Computed values

HSE predicts that a (1 0 0) slab of SnCsSe3 in P-1, No. 2 (11.8 Å thick film) has a theoretical electronic band gap of 2.24 eV. r²SCAN gives a (1 1 0) slab of scrutinyite-type SnO2 (7.3 Å thick film) an EA of 5.59 eV. As measured, SnO2 (rutile, P42/mnm) has an electron affinity of 4.5 eV (approximate, from conduction band minimum versus vacuum). r²SCAN predicts that V_Rh^0 (site 2 of 3) in Rh4MnLa2Ge3 in P-4m2, No. 115 (30-site supercell) (remark: not the ground state) has a mean outward displacement of first-shell atoms from the defect site of -0.108 Å and a maximum host-atom displacement of 0.139 Å. DFT-LDA predicts that a (1 1 0) slab of La2MgCa in P4mm, No. 99 (7.8 Å thick film) has an E_vac − EF of 2.97 eV.